We ran PET-OMat-S (machine-learned potential) on Co<sub>2</sub>MoSi<sub>3</sub> (space group #115) and found that its Voigt–Reuss–Hill shear modulus is 83.59 GPa, its Hill Young's modulus E<sub>H</sub> is 217.8 GPa, its elastic stiffness coefficient c<sub>11</sub> is 303.7 GPa, its elastic stiffness coefficient c<sub>12</sub> is 108.4 GPa, its elastic stiffness coefficient c<sub>13</sub> is 135.3 GPa and its elastic stiffness coefficient c<sub>33</sub> is 291.1 GPa.

When MgAu<sub>2</sub>SiSe<sub>4</sub> (space group #31) is calculated with DFT (PBEsol), the Voigt–Reuss–Hill shear modulus is 12.57 GPa, the Hill Young's modulus E<sub>H</sub> is 33.55 GPa, the Poisson's ratio (Voigt–Reuss–Hill average) is 0.334, the longitudinal sound speed in the polycrystalline material is 2.757 km/s and the transverse sound velocity v<sub>t</sub> of the polycrystalline aggregate is 1.377 km/s.

We ran PET-OMAD-S (machine-learned potential) on In2Al3P3As2 (space group R3m) and found that its Voigt–Reuss–Hill shear modulus is 33.21 GPa, its Hill Young's modulus E<sub>H</sub> is 85.86 GPa, its elastic stiffness coefficient c<sub>11</sub> is 119.2 GPa, its elastic stiffness coefficient c<sub>12</sub> is 47.23 GPa, its elastic stiffness coefficient c<sub>13</sub> is 38.43 GPa and its elastic stiffness coefficient c<sub>33</sub> is 135.1 GPa.

We ran SevenNet-0 (machine-learned potential) on TaTiVCu (space group #40) and found that its Voigt–Reuss–Hill shear modulus is 41.53 GPa, its Hill Young's modulus E<sub>H</sub> is 114.9 GPa, its ω<sub>max</sub>(Γ) of the simulation cell is 303.9 cm-1, its ΔH<sub>mix</sub> relative to Ti<sub>2</sub>VCu (P42/mmc) and Ta<sub>2</sub>VCu (P42/mmc) is -13.72 meV/atom, its Poisson's ratio (Voigt–Reuss–Hill average) is 0.383 and its longitudinal sound speed in the polycrystalline material is 4.840 km/s.

When Mo2H (space group I41/amd) is calculated with PET-MAD-S 1.6 (machine-learned potential), the Voigt–Reuss–Hill shear modulus is 64.90 GPa, the Hill Young's modulus E<sub>H</sub> is 176.2 GPa, the elastic stiffness coefficient c<sub>11</sub> is 327.6 GPa, the elastic stiffness coefficient c<sub>12</sub> is 146.2 GPa, the elastic stiffness coefficient c<sub>13</sub> is 151.3 GPa and the elastic stiffness coefficient c<sub>33</sub> is 299.7 GPa.

We ran PET-MAD-S 1.6 (machine-learned potential) on Cd<sub>2</sub>GeTe<sub>4</sub> (space group #82) and found that its Voigt–Reuss–Hill shear modulus is 14.70 GPa, its Hill Young's modulus E<sub>H</sub> is 37.56 GPa, its elastic stiffness coefficient c<sub>11</sub> is 43.63 GPa, its elastic stiffness coefficient c<sub>12</sub> is 26.62 GPa, its elastic stiffness coefficient c<sub>13</sub> is 20.20 GPa and its elastic stiffness coefficient c<sub>33</sub> is 35.67 GPa.

We ran PET-MAD-S 1.6 (machine-learned potential) on Sr<sub>2</sub>AuZn (space group #38) and found that its Voigt–Reuss–Hill shear modulus is 16.42 GPa, its Hill Young's modulus E<sub>H</sub> is 42.35 GPa, its Poisson's ratio (Voigt–Reuss–Hill average) is 0.290, its longitudinal sound speed in the polycrystalline material is 3.032 km/s, its transverse sound velocity v<sub>t</sub> of the polycrystalline aggregate is 1.649 km/s and its Debye temperature derived from elastic moduli is 176.1 K.

When BaPbHf<sub>2</sub>O<sub>6</sub> (space group #44) is calculated with PET-OMAD-S (machine-learned potential), the Voigt–Reuss–Hill shear modulus is 75.77 GPa, the Hill Young's modulus E<sub>H</sub> is 192.8 GPa, the Poisson's ratio (Voigt–Reuss–Hill average) is 0.272, the longitudinal sound speed in the polycrystalline material is 5.097 km/s, the transverse sound velocity v<sub>t</sub> of the polycrystalline aggregate is 2.851 km/s and the Debye temperature derived from elastic moduli is 390.1 K.

When LaYO<sub>2</sub>Te (space group #107) is calculated with PET-OMat-S (machine-learned potential), the Voigt–Reuss–Hill shear modulus is 27.72 GPa, the Hill Young's modulus E<sub>H</sub> is 73.87 GPa, the elastic stiffness coefficient c<sub>11</sub> is 163.7 GPa, the elastic stiffness coefficient c<sub>12</sub> is 39.63 GPa, the elastic stiffness coefficient c<sub>13</sub> is 33.54 GPa and the elastic stiffness coefficient c<sub>33</sub> is 126.1 GPa.

When Cd<sub>2</sub>Hg<sub>3</sub>S<sub>3</sub>Se<sub>2</sub> (space group #44) is calculated with DFT (PBEsol), the Voigt–Reuss–Hill shear modulus is 15.37 GPa, the Hill Young's modulus E<sub>H</sub> is 42.30 GPa, the Poisson's ratio (Voigt–Reuss–Hill average) is 0.376, the longitudinal sound speed in the polycrystalline material is 3.373 km/s, the transverse sound velocity v<sub>t</sub> of the polycrystalline aggregate is 1.505 km/s and the Debye temperature derived from elastic moduli is 169.7 K.

We ran DFT (PBEsol) on Sr<sub>4</sub>Sb<sub>3</sub>AsH<sub>4</sub> (space group #8) and found that its Voigt–Reuss–Hill shear modulus is 16.70 GPa, its Hill Young's modulus E<sub>H</sub> is 42.38 GPa, its ω<sub>max</sub>(Γ) of the simulation cell is 1840 cm-1, its ΔH<sub>mix</sub> relative to SrAsH (P21/m) and SrSbH (P21/m) is 10.02 meV/atom, its Poisson's ratio (Voigt–Reuss–Hill average) is 0.269 and its longitudinal sound speed in the polycrystalline material is 3.399 km/s.

We ran SevenNet-0 (machine-learned potential) on CsKO<sub>2</sub>Cl (space group #8) and found that its Voigt–Reuss–Hill shear modulus is 8.21 GPa, its Hill Young's modulus E<sub>H</sub> is 20.37 GPa, its Poisson's ratio (Voigt–Reuss–Hill average) is 0.240, its longitudinal sound speed in the polycrystalline material is 2.959 km/s, its transverse sound velocity v<sub>t</sub> of the polycrystalline aggregate is 1.731 km/s and its Debye temperature derived from elastic moduli is 186.0 K.